Calculated properties

- chlorinated m-HfO₂(1̄11) (2.3 terminal Cl/nm², 6.9 bridging Cl/nm²), reaction Ru(dmbd)(CO)3 → Ru(dmbd)(CO)2* + CO (Ru(dmbd)(CO)3 = tricarbonyl(2,3-dimethylbutadiene)ruthenium), lateral cell area 1.31 nm², under 10 Pa of gas: transition-state theory on optB88-vdW//r²SCAN+rVV10 (remark: r2SCAN+rVV10 missed its lab check on sticking probabilities; includes the strain of a crowded layer) Arrhenius activation energy of the reaction from the adsorbed state (250 °C) 1.60 eV, log10 of the rate constant of the reaction from the adsorbed state in s⁻¹ (250 °C) -1.4, log10 of the reverse rate constant in s⁻¹ (250 °C) 8.9, log10 of the reaction probability per collision (250 °C) -13.3
- GaN(0001) fully covered by OH and H₂O in a 3:1 ratio, one per top Ga site, reaction O-H* + HfCl4 → O-HfCl3* + HCl, surface cell area 1.05 nm²: HSE06-D3(BJ)//r²SCAN+rVV10 (remark: r2SCAN+rVV10 missed its lab check on barriers; a lower path may exist; other bonds change too; the polar slab has an unscreened field; the slab has a lower form) transition-state energy (relative to the separated reactants) -1.99 eV, largest barrier from a minimum on the path itself 0.48 eV
- amorphous SiO₂ with 4.1 OH/nm², reaction O-H* + Mo(MeCp)(CO)2(NO) → O-Mo(CO)2(NO)* + MeCpH (Mo(MeCp)(CO)2(NO) = dicarbonyl(methylcyclopentadienyl)(nitrosyl)molybdenum) at a full inhibitor layer of (dimethylamino)trimethylsilane (bound by SiMe3(NMe2) + H* → SiC3H9* + C2H7N; 2.8 per nm²), less one molecule per cell,, surface cell area 1.45 nm²: ωB97M-V//r²SCAN+rVV10 (remark: not checked against measurements; one patch of a glass that a learned potential made; the slab has a lower form) reaction energy (from the separated reactants to the separated products) 0.89 eV
- clean Ru(0001) surface, reaction [C7H7N]H* + Ru(EtCp)2 → [C7H7N]Ru(EtCp)* + EtCpH (Ru(EtCp)2 = bis(ethylcyclopentadienyl)ruthenium) at a full inhibitor layer of p-toluidine (bound by toluidine → C7H8N* + ½ H2; 1.9 per nm²), lateral cell area 1.57 nm², under 10 Pa of gas: transition-state theory on r²SCAN+rVV10 (remark: not checked against measurements; with estimated vibrations) log10 of the prefactor of the reaction from the adsorbed state in s⁻¹ (250 °C) 12.8, log10 of the rate constant of the reaction from the adsorbed state in s⁻¹ (250 °C) -14.1
- clean Cu(111) surface, reaction [C6H6N]* + AlHMe2 → Me* + [C6H6N]AlHMe (AlHMe2 = hydridodimethylaluminium) at a full inhibitor layer of aniline (bound by aniline → C6H6N* + ½ H2; 5.4 per nm²), surface cell area 1.48 nm²: rev-vdW-DF2//r²SCAN+rVV10 (remark: not checked against measurements; a lower path may exist; an inhibitor lifts off the surface, over an unknown barrier; includes a rearrangement of the surface; its electronic state is in doubt; the top may be a constrained point on the way into the layer) transition-state energy (relative to the separated reactants) 3.21 eV
- bare TiN(100), reaction Co(CO)3(NO) → O* + C3CoNO3* at a full inhibitor layer of aniline (bound by aniline → C6H6N* + ½ H2; 4.5 per nm²), less one molecule per cell,, 1.78 nm² cell: rev-vdW-DF2//r²SCAN+rVV10 (remark: not checked against measurements; the top may be a constrained point on the way into the layer) transition-state energy (relative to the separated reactants) -0.11 eV, shift of the transition-state energy by the inhibitor (inhibited less uninhibited surface, each at its best site) 1.13 eV
- amorphous Al2O3 with 7.2 F per nm², reaction MoCl5 → MoCl4* + Cl*, 1.11 nm² cell, gas at 10 Pa: transition-state theory on r²SCAN+rVV10 (remark: this method missed its lab check on sticking probabilities; includes a rearrangement of the surface; one patch of a glass that a learned potential made; the adsorbed molecule has a nearly broken bond; the product can fall back, so it assumes a further step that takes 1 s; the saddle may be that of another motion; the slab has a lower form; with estimated vibrations) log10 of the net rate per site in s⁻¹, ignoring competing reactions (150 °C) -5.3, log10 of the net rate per site in s⁻¹, ignoring competing reactions (250 °C) -4.5, log10 of the net rate per site in s⁻¹, ignoring competing reactions (350 °C) -5.5, log10 of the net rate per site in s⁻¹, ignoring competing reactions (450 °C) -6.7
- w-CoO(0001) with a bridging OH density of 5.7 × 10¹⁴ cm⁻² (Co native oxide model), reaction O-H* + HfCl4 → O-HfCl3* + HCl at a full inhibitor layer of 3-hexyne (bound by hexyne + H* → C6H11*; 2.8 per nm²), less one molecule per cell,, lateral cell area 1.40 nm², under 10 Pa of gas: transition-state theory on HSE06-D3(BJ)//r²SCAN+rVV10 (remark: not checked against measurements; from a constrained structure, not a true saddle; the products lie above the transition state; with estimated vibrations) log10 of the net rate per site in s⁻¹, ignoring competing reactions (150 °C) -0.6, log10 of the net rate per site in s⁻¹, ignoring competing reactions (250 °C) 2.0, log10 of the net rate per site in s⁻¹, ignoring competing reactions (350 °C) 3.6